Simulation summary

## tetragonal silicon(IV) oxide (#140), neutral vacancy on the silicon sublattice (VSi), 24-atom cell, Si-rich growth conditions
LDA results
remark: doubtful: it includes the strain energy of another functional's geometry
ΔE_f: 14.27 eV

## GaP (R-3m), neutral P interstitial, 28-atom cell, Ga-rich
AM05 results
remark: doubtful: it includes the strain energy of another functional's geometry
ΔE_f: 3.73 eV

## trigonal In2Ga2S3Se (#156), neutral vacancy on the gallium sublattice (VGa) (site 1 of 2), +1.5% biaxial (0001) strain, 32-atom supercell, elemental reference states
PBE+D4 results
remark: doubtful: it includes the strain energy of another functional's geometry
ΔE_f: 2.92 eV

## monoclinic InCu7O4 (indium copper oxide) (#10), neutral hydrogen in an interstitial position (H_i), 24-atom host supercell, chemical potentials taken from the elemental phases
PET-OMat-S (machine-learned potential) results
ΔE_f: 0.42 eV

## trigonal MgZn2O3 (magnesium zinc oxide) (#156), neutral zinc self-interstitial (Zn_i), biaxially strained by +0.75% in the (0001) plane ({111} in cubic notation), cell of 24 atoms, elemental reference states
r2SCAN+D4 results
remark: doubtful: it includes the strain energy of another functional's geometry
ΔE_f: 3.77 eV

## cubic Ru3Sb (ruthenium antimonide) (#221), neutral vacancy on the ruthenium sublattice (VRu), 32-atom cell, Sb-rich growth conditions
MACE-MPA-0 (machine-learned potential) results
ΔE_f: 0.74 eV

## Ti4Mo4C5 (Cm), neutral Ti vacancy (site 1 of 3), 26-atom cell, from the pure elements
r²SCAN results
remark: doubtful: it includes the strain energy of another functional's geometry
ΔE_f: 4.75 eV

## δ-molybdenum mononitride (#186), neutral boron in an interstitial position (B_i), 32-atom cell, N-rich growth conditions
SevenNet-0 (machine-learned potential) results
ΔE_f: 2.17 eV